Simulation summary

hybrid DFT (HSE06) gives Tl3ScIn2Se6 in P-3m1, #164 a computed minimum direct band gap of 1.46 eV and a bandgap calculated with spin–orbit coupling (SOC) of 0.65 eV.

DFT (r2SCAN) gives the (001) surface of kyanite-type Al2GeO5 a surface energy γ of 1.20 J/m².

r2SCAN+rVV10 gives SrNi in P63/mmc, #194 (remark: the magnetic order is undecided) a net spin moment of 0.00 Bohr magnetons per atom.

DFT (r2SCAN) gives NaLa2Sb3O11 in Pn-3, #201 an E_f of -2.29 eV per atom.

r2SCAN+rVV10 predicts that Sc5Te4Se4 in P2/m, #10 has an E_f of -1.55 eV per atom.

DFT (r2SCAN) gives Mg4In2N in I41/amd, #141 a G-modulus of 49 GPa and a Young's modulus (Y) of 119 GPa.

DFT (r2SCAN) predicts that NaNbN2 in P3121, #152 has a net spin moment of 0.00 Bohr magnetons per atom.

hybrid DFT (HSE06) predicts that Bi10PdO9Br10 in P-4, #81 has a computed E_gap of 1.37 eV.